1. Na3Ni10O20 (#51): r2SCAN+rVV10 energy of formation -1.18 eV per atom
2. SrBiO2Br (#63): HSEsol energy of formation -2.04 eV per atom
3. anti-Ruddlesden-Popper Sr4Sb2O: r2SCAN+rVV10 energy of formation -1.84 eV per atom
4. CsBi2CuSe4 (#36): PBE energy of formation -0.54 eV per atom
5. ZrVCo (Cmcm): r2SCAN energy of formation -0.17 eV per atom
6. TlNO2 (Cmc21): PBEsol energy of formation -0.46 eV per atom [measured: TlNO2 (cubic, Pm-3m): formation enthalpy -142 kJ/mol (298 K)]
7. Rb3Mo7S14F3 (#2): r2SCAN energy of formation -1.36 eV per atom
8. LiCoPdF6 (#146): r2SCAN energy of formation -2.13 eV per atom
9. K2NbI4F2 (#139): r2SCAN+rVV10 energy of formation -1.83 eV per atom
10. Y2Co2GeC (#71): r2SCAN energy of formation -0.48 eV per atom
11. ScHfCo6B4 (P6/mmm): r2SCAN energy of formation -0.47 eV per atom
12. K2TaBr6 (#139): r2SCAN+rVV10 energy of formation -1.46 eV per atom